Simulation summary

We ran DFT (PBEsol) on Ti substituting for V (site 2 of 2) in V4InC2As (space group P-6m2) (1 in 16) and found that its N(E) within ~0.4 eV of EF is 0.597 states/eV per atom.
When a neutral B interstitial in MoCrPt14 (space group P4/mmm) (32-atom cell) is calculated with DFT (r2SCAN), the N(E) within ~0.4 eV of EF is 0.974 states/eV per atom, the spin polarization P close to the Fermi level is 15.33 %, the net spin magnetic moment per cell is 5.857 Bohr magnetons and the largest atomic spin magnetic moment is 3.112 Bohr magnetons.
When a neutral Pt vacancy in rhombohedral GaPt6Ba2Ge (space group R-3m) (30-atom cell) is calculated with DFT (r2SCAN), the N(E) within ~0.4 eV of EF is 0.353 states/eV per atom.
When a neutral Mo antisite on the Nb site in cubic Mo2VNb (space group Fm-3m) (32-atom cell) is calculated with DFT (PBEsol), the N(E) within ~0.4 eV of EF is 0.699 states/eV per atom.
When vanadium at the Mo position in trigonal MoTiW2S8 (space group P3m1) (1 in 4) is calculated with HSE06+D3(BJ), the N(E) within ~0.4 eV of EF is 0.116 states/eV per atom.
We ran GAM on Ba at the La position (8-fold site) in monoclinic IrLa4O7 (space group C2/m) (1 in 12) and found that its N(E) within ~0.4 eV of EF is 0.361 states/eV per atom.
When Co substituting for Pt in HfRuPtSi2 (space group I-4m2) (1 in 5) is calculated with hybrid DFT (HSE06), the N(E) within ~0.4 eV of EF is 0.282 states/eV per atom.
We ran DFT (r2SCAN) on a neutral Ca vacancy in tetragonal Pd2La2Ca (space group P4/mbm) (30-atom cell) and found that its N(E) within ~0.4 eV of EF is 0.811 states/eV per atom.
When YSi2 (space group P6/mmm) is calculated with HSE12, the N(E) within ~0.4 eV of EF is 0.411 states/eV per atom.
We ran DFT (r2SCAN) on a neutral Al-on-Mg antisite in MgLaGa2Al (space group I-4m2) (25-atom cell) and found that its N(E) within ~0.4 eV of EF is 0.418 states/eV per atom.
When rhombohedral RuTaPb2O6 (space group R-3) is calculated with DFT (PBEsol), the N(E) within ~0.4 eV of EF is 0.346 states/eV per atom, the spin polarization P close to the Fermi level is -46.74 % and the largest atomic spin magnetic moment is 0.637 Bohr magnetons.
When P at the Se position (site 3 of 3) in monoclinic AuY6Se5 (space group C2/m) (20% P) is calculated with LDA+SOC, the N(E) within ~0.4 eV of EF is 0.430 states/eV per atom.